Computed values

compound  symmetry  method  result
La2Au6Ge3  P-62m  r2SCAN  average QTAIM charge of La 1.70 e; average QTAIM charge of Au -0.64 e; average QTAIM charge of Ge 0.15 e
TiSc3Li3Te8  #166  r²SCAN+rVV10  average QTAIM charge of Li 0.90 e; average QTAIM charge of Sc 1.69 e; average QTAIM charge of Ti 1.58 e; average QTAIM charge of Te -1.17 e